Computed values

r²SCAN gives NaBH4 (P42/nmc) a rigidity modulus of 12.1 GPa and a Young's modulus (Y) of 31 GPa. r²SCAN predicts that LiAuGa (#189) has a rigidity modulus of 26 GPa and a Young's modulus (Y) of 70 GPa. r²SCAN gives WMnP (#62) a rigidity modulus of 110.2 GPa and a Young's modulus (Y) of 284 GPa. r²SCAN predicts that CaLu<sub>4</sub>ON<sub>4</sub> (#139) has a rigidity modulus of 136.1 GPa and a Young's modulus (Y) of 322 GPa. r²SCAN predicts that SrRh<sub>4</sub>BiAs<sub>2</sub> (#123) has a rigidity modulus of 38 GPa and a Young's modulus (Y) of 101 GPa. r²SCAN predicts that Pd<sub>2</sub>AgCd (#139) has a rigidity modulus of 35 GPa and a Young's modulus (Y) of 97 GPa. r²SCAN predicts that Zr<sub>2</sub>Pd<sub>3</sub>AgIn<sub>2</sub> (#160) has a rigidity modulus of 30 GPa and a Young's modulus (Y) of 84 GPa. r2SCAN+rVV10 gives TlGdS2 (R-3m) a rigidity modulus of 29 GPa and a Young's modulus (Y) of 73 GPa. r2SCAN+rVV10 gives silver bismuth ditelluride (#156) (no spin) a rigidity modulus of 12 GPa and a Young's modulus (Y) of 33 GPa. r²SCAN predicts that La<sub>2</sub>RhTl<sub>8</sub> (#123) has a rigidity modulus of 26.7 GPa and a Young's modulus (Y) of 69 GPa. GGA-PBE predicts that vanadium(III) oxyfluoride (#14) has a rigidity modulus of 63 GPa and a Young's modulus (Y) of 167 GPa. r2SCAN+rVV10 predicts that Rb<sub>2</sub>Zr(BO<sub>3</sub>)<sub>2</sub> (#166) has a rigidity modulus of 40.1 GPa and a Young's modulus (Y) of 103 GPa. r2SCAN+rVV10 gives Tl<sub>2</sub>Sb<sub>2</sub>S (#160) a rigidity modulus of 12 GPa and a Young's modulus (Y) of 31 GPa. GGA-PBE predicts that ErMoB3 (P21/m) (spin polarization neglected) has a rigidity modulus of 158 GPa and a Young's modulus (Y) of 375 GPa. GGA-PBE predicts that Heusler Au<sub>2</sub>ZrIn (#225) has a rigidity modulus of 25 GPa and a Young's modulus (Y) of 70 GPa. GGA-PBE gives TiB<sub>4</sub> (#71) a rigidity modulus of 189 GPa and a Young's modulus (Y) of 442 GPa.